Within PBEsol, a (0001)-oriented surface of Pd2SnSe3 (P-3m1) (5.0 Å thin film) is found to have a surface energy σ of 0.4 J/m².